Calculated properties

Cu (Fm$\bar{3}$m), Mg_Cu-C_i pair, 108-atom host supercell / RPBE on rescaled r²SCAN geometries (remark: not checked against measurements; only an order of magnitude, with no vibrational entropy) / log10 of the equilibrium association constant K = [XY]/([X][Y]) in dilute solution at 100 °C (pair and free-solute concentrations per host atom): 2.5 / log10 of the equilibrium association constant K = [XY]/([X][Y]) in dilute solution at 400 °C (pair and free-solute concentrations per host atom): 2.0